r2SCAN on HSE06 geometries run on rutile stannic oxide, substitutional Tc on the Sn site, charge 0, spin 3/2, about D2h symmetry, nucleus: Sn with 6 O at 2.06 to 2.07 Å, 3.71 Å from the atom with the most spin, mean of 4 alike, the higher in isotropic coupling's size of 2 such finished: net spin on the atom (in its Voronoi cell) = 0.004 electrons
DD-PBE0 on HSE06 geometries run on β-Si3N4 (P63/m), Si on N's site next to Ti on Si's site, charge 0, spin 1/2, on the N site with 3 Si at a mean 1.73 Å, about Cs symmetry, nucleus: Si with 4 N at 1.71 to 1.75 Å, 3.62 Å from the atom with the most spin, mean of 2 alike finished: net spin on the atom (in its Voronoi cell) = 0.002 electrons